First-principles data

When CoCN2 in P63/mmc is calculated with DFT-r2SCAN, the average volume per atom is 8.9 Å³ per atom.
We ran DFT-PBEsol on Ni<sub>8</sub>Al<sub>2</sub>P in Immm (uniaxial strain ε = +1.2% along [100]) and found that its computed VBM–CBM gap is 0.00 eV.
We ran DFT-r2SCAN on SrMoFeP2 in I-4m2 (spins up-up-down) and found that its computed VBM–CBM gap is 0.00 eV.
When L12 Mn<sub>3</sub>Ge (under biaxial strain of -0.8% in the (111) plane) is calculated with DFT-PBEsol, the average volume per atom is 11.5 Å³ per atom.